First-principles data

Calculations on a zero-bias MIM junction of FE Hf0.5Zr0.5O2(111) (Pca2_1) with Ru(0001) on both sides (film of 6 cation layers, cation-ordered alloy, lattice-matched hcp Ru, sharp interfaces and one domain, cubic fluorite as the P = 0 reference, first metal plane of the top electrode made of Nb, P up, toward the top interface) with LDA on r2SCAN+rVV10 geometries (remark: not checked against measurements; the film became distorted at an interface) yield a shift of the top interface's electron barrier from the unmodified interface's of -0.72 eV.

Calculations on a short-circuited TiN(111)/Al0.67Sc0.33N(0001)/TiN(111) capacitor with a wurtzite film and Ti-terminated electrodes (8 cation monolayers, minority cation in zigzag chains, rock-salt TiN adapted to the film's in-plane lattice, sharp single-domain model, top contact with its interfacial metal plane replaced by Mo, polarization pointing from the top interface toward the bottom) with TASK on r2SCAN+rVV10 geometries (remark: not checked against measurements; the electrode is strained by up to 5.6%; an electrode reconstructed) yield a shift of the top interface's electron barrier from the unmodified interface's of 0.20 eV.

With r2SCAN+rVV10, we obtain for a shorted capacitor of polar (Pca21) Hf0.5Zr0.5O2 (001) between Ti-ended TiN(111) electrodes (8 cation planes thick, ordered alloy, rock-salt TiN strained to fit the film, abrupt single-domain model, polarization counted from cubic fluorite, with W in place of the metal of the electrode's first plane at its top interface, polarized away from the top interface) (remark: not checked against measurements; the film became distorted at an interface; the reference film became distorted at an interface) a shift of the top interface's electron barrier from the unmodified interface's of 0.40 eV.

With LDA on r2SCAN+rVV10 geometries, we obtain for a shorted capacitor of wurtzite Al0.67Sc0.33N (0001) between Pt(111) electrodes (8 cation planes thick, ordered alloy with zigzag chains of the rarer cation, fcc Pt strained to fit the film, abrupt single-domain model, with Ta in place of the metal of the electrode's first plane at its top interface, polarized toward the top interface) (remark: not checked against measurements; an electrode reconstructed) a shift of the top interface's electron barrier from the unmodified interface's of -0.38 eV.